Calculated properties

La₂AlVO₆ (P2₁/c) by r2SCAN+U -> net magnetization 0.0 μB/atom
Rb₂VO₃ (Cmce), temperature: 300 by Boltzmann equation in r2SCAN+U -> mean relative phonon linewidth at room temperature (BTE, r2SCAN+U) 5.63 %, relative contribution of phonon coherences to the lattice thermal conductivity at room temperature (BTE, r2SCAN+U) 17.86 %
NaGaS₂ (I-42d) by phonons at Γ and the response to a field (r2SCAN) -> DC dielectric constant specified in the AMSET settings 7.9, effective polar-optical-phonon (POP) energy 37 meV
Sb₃Se₂ (R-3m) by r2SCAN+rVV10 -> E_form -0.1 eV atom⁻¹
CuAlSeS (I2₁2₁2₁) by B3LYP -> calculated direct band gap 2.87 eV, calculated electronic band gap E_g with SOC included 2.85 eV, theoretical density 3.97 g/cm3, decomposition energy ΔE_d (compound minus competing phases) 10 meV/atom
Hf3CAs (Cmcm), (130) surface by r²SCAN -> surface energy per unit area 1.7 J m⁻²
ZnInGaTe₄ (I-4) by r2SCANh -> high-frequency dielectric constant 8.22, minimum optical phonon frequency at q = 0 57 1/cm, maximum zone-center phonon frequency with LO-TO splitting 222 1/cm
MnSnF₆ (R-3), temperature: 300 by Boltzmann equation in r2SCAN -> mean ratio of phonon line width to phonon frequency at room temperature (DFT-BTE, r2SCAN) 3.91 %, Wigner coherence term as a fraction of the total lattice thermal conductivity at room temperature (r2SCAN, Boltzmann transport) 10.17 %
Sc3Co2Ge3 (Cmcm) by GGA-PBEsol -> net magnetization 0.0 μB/atom
SrCd4O5 (I4/m) by HSE -> calculated direct band gap 2.27 eV
CuCdVO4 (Cmcm) by r2SCAN+U -> compression modulus 118 GPa
Cs4Fe2O5 (C2/c) by r2SCAN+U+rVV10 -> net magnetization 0.0 μB/atom
OsSbS (P2₁/c) by r2SCAN+rVV10 -> net magnetization 0.0 μB/atom
MgGaAl (I4₁/amd) by r²SCAN -> atomic volume 18 A^3/atom
AuAlTe₂ (0 1 0) surface (Ibam) by r2SCAN+rVV10 -> surface energy per unit area 0.2 J m⁻²
beryllium phosphorus nitride (Fd-3m) by a calculation of effective masses (r2SCAN on HSE06's structure, without spin-orbit coupling) -> VB1–VB2 splitting at the VBM 0.97 eV